(10$\bar{1}$0) InAuZr surface [#189], 18.7 Å thin film / HSE06 / calculated band gap 0.00 eV
(110) PdRu$_{2}$Hf$_{3}$ surface [#123], 9.0 Å thin film / r²SCAN / work function 4.25 eV
(100) Sn$_{2}$AgLa$_{2}$ surface [#127], 11.4 Å thin film / HSE06 / density of states within about 0.2 eV of the Fermi level 0.575 states/eV per atom
AgS$_{2}$ [#205], neutral point defect V$_{S}$, 24 atoms per supercell / LDA / density of states within about 0.4 eV of the Fermi level 0.460 states/eV per atom
manganese [#217], point defect Zn$_{Mn}$ (site 3 of 4), substituted fraction x = 1/29 / GGA-PBEsol (remark: doubtful: the cells may be in different spin or electronic states, so their differences needn't come from the stated change) / mean distance from the doped site to its 12 nearest neighbours 2.505 Å / change in volume per atom 0.986 %
(100) Al$_{2}$PtSrSi surface [#107], 8.4 Å thin film / GGA-PBEsol / density of states within about 0.2 eV of the Fermi level 0.333 states/eV per atom
RbKCs$_{2}$Te$_{6}$ [#8] / MS2 / volume 42.6 Å³ per atom
TaNb9 [P4/mmm], (110) surface, 4.6 Å film / GGA-PBEsol / surface energy 2.36 J/m²
Hf2PSe [R3m], (11-20) surface, 3.6 Å film / vdW-DF3-opt2 (remark: doubtful: it includes the strain energy of another functional's geometry) / surface energy 1.36 J/m²
NbW3S7Se [Cm], neutral S interstitial, 24-atom cell / r2SCAN+D3(BJ) (remark: doubtful: the cells may differ in a second way, such as a distortion that only some of them made, so their differences needn't come from the stated change) / density of states within about 0.4 eV of the Fermi level 0.221 states/eV per atom
(100) PdYAs surface [#62], 3.5 Å thin film / HSE06 / calculated band gap 0.43 eV
(110) GaNi$_{2}$Ti surface [#123], 8.5 Å thin film / r²SCAN / mean distance to the nearest neighbour 2.453 Å / distance between the film's outermost nuclei 6.736 Å / shortest distance between two atoms 2.409 Å
B2 cobalt aluminide, point defect Ge$_{Al}$, substituted fraction x = 1/16 / PET-MAD-S 1.6 (machine-learned potential) / substitution energy 1.15 eV
OsLi$_{3}$O$_{4}$ [#12] / r²SCAN (remark: not the ground state) / volume 8.8 Å³ per atom
(100) Cu$_{2}$NiSi surface [#119], 9.0 Å thin film / HSE06 / calculated band gap 0.00 eV
Ag$_{2}$BaSb$_{2}$ [#67], point defect Ca$_{Ba}$, substituted fraction x = 1/6 / WC (remark: doubtful: it includes the strain energy of another functional's geometry) / substitution energy 1.00 eV
Al$_{2}$BaS$_{2}$Se$_{2}$ [#66], point defect P$_{S}$, substituted fraction x = 1/8 / r2SCAN+D4 / substitution energy 3.13 eV
PtRuP, slab model of the (110) surface, thickness ≈ 8 Å / r²SCAN / density of states within about 0.2 eV of the Fermi level 0.487 states/eV per atom
MgPb2S2Se [P-3m1], (11-20) surface, 8.1 Å film / HISS / calculated band gap 2.55 eV
(100) Pb$_{5}$Se$_{2}$Te$_{3}$ surface [#71], 8.9 Å thin film / HSE06 (remark: doubtful: the cells may differ in a second way, such as a distortion that only some of them made, so their differences needn't come from the stated change) / calculated band gap 1.34 eV
Sc4RhNi2 [R-3m], (0001) surface, 7.2 Å film / r²SCAN / mean distance to the nearest neighbour 2.684 Å / distance between the film's outermost nuclei 5.447 Å / shortest distance between two atoms 2.654 Å
(001) Ni$_{2}$Co surface [#15], 12.0 Å thin film / GGA-PBEsol / density of states within about 0.2 eV of the Fermi level 1.197 states/eV per atom / spin polarisation near the Fermi level -72.00 % / largest spin moment on one atom 1.831 μB
CuKCl$_{2}$, slab model of the (11$\bar{2}$0) surface, thickness t ≈ 10 Å (ordered-cell indices), Rb substitution at the outermost K sites / r²SCAN / calculated band gap 3.42 eV
InGa2AlSb4 [I-42m], neutral H interstitial, 32-atom cell, from the pure elements / MACE-MPA-0 (machine-learned potential) / formation energy 0.90 eV